crystal, system, functional, remark, solute segregation energy from its most stable site in bulk Rh to the most favourable segregation site (negative for exothermic segregation) [eV]
phosphorus at the symmetric [-111] tilt boundary Σ7 (321) of fcc rhodium, 1.23 solute atoms per nm², RPBE, the same calculation in r2SCAN missed its lab check, -1.65